Computed values

Within r2SCAN+rVV10, a surface Si atom (bonded to 4 O; 3.0 Å below the surface's top heavy atom; one of 7 alike) of α-quartz SiO2(0001) with 9.7 F per nm² is found to have a d_min(Si–O) of 1.61 angstrom and a largest bonded Si–O distance of 1.62 angstrom.